Computed values

compound & case & theory & mean bond length from Ce to the ligand's phosphoryl O [Å] & mean bond length from Ce to water [Å] & number of hydrogen bonds donated to the outer waters & number of hydrogen bonds accepted from the outer waters \\
\hline
[Ce(C$_{2}$H$_{4}$O$_{7}$P$_{2}$)(H$_{2}$O)$_{4}$]⁻ dissolved in water & roughly pentagonal bipyramidal, doublet, ligand bound by 3 phosphoryl O, protonated at alcohol O; ligand, in any protonation state: 1-hydroxyethane-1,1-diphosphonate & B3LYP-D4/C-PCM with 12 explicit outer waters & 2.479 & 2.586 & 7 & 10 \\